DFT results

According to HSE06, an O atom (bonded to 2 Si at 1.67 to 1.71 Å and 1 Zn at 2.21 Å; 0.5 Å into the amorphous SiO2 from the interface) in a stack of atomistic model 2 of the all-amorphous SiO2-on-InGaZnO4 stack (remark: one small model of the interface) has an intrinsic-atomic-orbital (IAO) charge of O (ground state) of -0.96 e. According to harmonic transition-state theory on RPBE//rev-vdW-DF2, the transfer of one N(CH3)2 group from adsorbed Ta(N(CH3)2)5 to the Si-terminated TaSi2(10-12) surface to leave adsorbed Ta(N(CH3)2)4 has a log10 of the backward rate constant in s⁻¹ (300 °C, per site at unit coverages) of -4.2 and a log10 of the reaction probability per collision from the gas (300 °C) of -24.4. According to r2SCAN+rVV10, layered hexagonal (held flat) Ga0.75Sc0.25N with Lu on 16.7% of the cation sites (stress-free, one quasi-random Ga28Sc12Lu8N48 cell) has a mean Bader charge of Ga of 1.65 e, a mean Bader charge of Lu of 1.95 e, a mean Bader charge of Sc of 1.90 e and a mean Bader charge of N of -1.76 e. According to r2SCAN on r2SCAN+rVV10 geometries, the reaction Si-N + H2 → Si-H + H-N of one molecule with one Si-N bond in amorphous Si3N4 (at one 1.74 Å bond picked as typical, with the attacked Si bonded to 4 N, and the leaving N to 3 Si at angles of 109° and 130° to the bond) (remark: the same calculation in r2SCAN+rVV10 missed its lab check on reaction energies; a learned potential made the glass; the attacked bond doesn't fully break) has a reaction energy (from the free gas and the empty glass, negative if favourable) of 1.65 eV. At the ωB97M(2)//PBE0-D3(BJ) level, the gas-phase reaction Ca(dmap)2 + H2O → Ca(OH)(dmap) + Hdmap (dmap: 1-dimethylamino-2-propoxo) (remark: not checked against measurements) shows a reaction enthalpy at 298 K of 50.8 kJ/mol. According to r2SCAN + transition-state theory with r2SCAN vibrations, tetragonal Ta2Si in I4/mcm, no. 140 (0.2 at% Ta above stoichiometry) (remark: this method missed its lab check on diffusion in compounds; a lower path may exist) has a Arrhenius activation energy at 300 °C of the net-transport (not tracer) diffusivity of whole formula units (in the basal plane) of 6.50 eV, a log10 of the net-transport (not tracer) diffusivity of whole formula units in cm²/s at 100 °C (in the basal plane) of -88.2, a log10 of the net-transport (not tracer) diffusivity of whole formula units in cm²/s at 300 °C (in the basal plane) of -57.6, a log10 of the net-transport (not tracer) diffusivity of whole formula units in cm²/s at 400 °C (in the basal plane) of -49.1, a prefactor of the net-transport (not tracer) diffusivity of whole formula units (in the basal plane) of 0.3 cm²/s and an activation volume of the net-transport (not tracer) diffusivity of whole formula units (in the basal plane) of 0.81 atomic volumes. According to r2SCAN+rVV10 with PBEsol's Born charges and ε∞, rutile TiO2 with 1 Mg for Ti and 1 O vacancy in 8 formula units (lowest arrangement found, (001) film at -2% biaxial strain, space group Cm, the ideal rutile cell's axes a ≤ b, single domain at 0 K and fixed strain) (remark: this method missed its lab check; the cell is polar, so this may be a frozen ferroelectric's response; undoped rutile TiO2 comes out much too soft) has a mean static permittivity of 70.2, a static permittivity normal to the film of 83.7, a static permittivity along a of 63.4, a static permittivity along b of 63.4 and a static permittivity along c of 83.7. At the RPBE//r2SCAN+rVV10 level, the etch step *IrO + *O → IrO2(g) (the Ir is an adatom, and takes O from the terrace) on Ir(111) with a terrace O density of 8.8 per nm² (surface unit cell of 1.02 nm²) (remark: not checked against measurements; a higher saddle may lie on the way; a structure isn't fully relaxed; the open-shell product is less sure) shows an overall barrier (largest rise from any state to a later one, desorption included) of 1.86 eV. At the r²SCAN level, cubic Ir7Sc4Si6 in Im-3m, no. 229 (after r2SCAN structural relaxation) shows a ballistic conductance per area (across the (001) plane) of 0.296 ×10¹⁵ S/m², a ballistic conductance per area (across the (110) plane) of 0.312 ×10¹⁵ S/m² and a ballistic conductance per area (across the (111) plane) of 0.316 ×10¹⁵ S/m². At the PBEsol level, off-center N on Rh's site in RhAl in Pm-3m (remark: not checked against measurements; may not be converged with the cell's size) shows a formation energy relative to that of N's most stable site (extreme Rh-rich limit, where a native defect costs no energy) of 0.00 eV, a formation energy relative to that of N's most stable site (extreme Al-rich limit, where a native defect costs no energy) of 0.00 eV and a formation energy relative to that of N's most stable site (chemical potentials midway between their two extremes) of 0.00 eV. According to r2SCAN with HSE06 band edges, an interstitial Co atom in wurtzite GaN in P6_3mc, no. 186 (dopant-favourable growth limit, μ_Co − μ_Co(elemental) = -0.12 eV) (remark: a lower state may be missing; not checked against measurements) has a formation energy with Fermi level at valence band top (charge +2) of 1.65 eV, a formation energy with Fermi level at valence band top (charge +1) of 2.72 eV, a formation energy with Fermi level at valence band top (charge 0) of 5.74 eV, a formation energy with Fermi level at valence band top (charge -1) of 9.41 eV and a formation energy with Fermi level in mid gap of 4.33 eV. According to r2SCAN + Boltzmann transport, C-adsorbed CuAl2(100) (θ phase, Al-terminated, one adatom per supercell) (terminated with the top layer 1.09 Å above the next ((Al)) layer, surface cell area 115 Å²) (remark: this method missed its lab check on pure metals; the bare face reconstructs in this cell; includes a change of the whole surface's reconstruction) has a diffuseness 1 - p of electron scattering (share of drift momentum lost, 0 if specular) of 0.675, an added resistivity times thickness per surface of a thick film (averaged over current directions) of 9.84 μΩ cm nm, an added resistivity times thickness per surface of a thick film (current along [001]) of 8.27 μΩ cm nm, an added resistivity times thickness per surface of a thick film (current along [010]) of 11.41 μΩ cm nm, a diffuse-scattering cross-section per defect of 23.8 Å² and a rise in resistivity times thickness over the clean surface's, scaled to one defect per nm² of 3.47 μΩ cm nm.